Calculated properties

Crystal & Symmetry & System & Functional & Remark & Result \\
\hline
hexagonal zinc sulfide & - & wurtzite starting geometry & LDA & doubtful: it includes the strain energy of another functional's geometry & relative energy E$_{rel}$ (reference: P63mc structure) 2.60 meV atom⁻¹ \\
Bi$_{2}$Te$_{2}$Se & - & isolated sheet & HSE06@PBE & - & E$_{vac}$ − E$_{CBM}$ 4.3 eV \\
α-lithium aluminate & #166 & - & LDA & - & static dielectric constant 11 \\
ZnSiS$_{3}$ & #161 & uniaxial strain ε = -1% along [0001] & PET-OMat-S (machine-learned potential) & - & E$_{strained}$ − E$_{unstrained}$ 0.570 meV atom⁻¹; uniaxial normal stress (compression negative) -1.087 GPa \\